{"formula": "Ge2BiSbSe6", "sg": "Cm", "case": "in the Ge2BiSbTe6 lattice", "xc": "DFT-LDA", "calculated electronic band gap [eV]": 0.87}
{"formula": "RbAu2PSe4", "sg": "I222", "case": "+0.75% biaxial strain in the (001) plane", "xc": "DD-r2SCANH+SOC", "calculated electronic band gap [eV]": 2.71}
{"formula": "Hf4Zn2Cd5", "sg": "P2/m", "xc": "HSE06 hybrid DFT", "calculated electronic band gap [eV]": 0.00}
{"formula": "HfNb2MoC4", "sg": "C2/m", "xc": "DFT-LDA", "calculated electronic band gap [eV]": 0.00}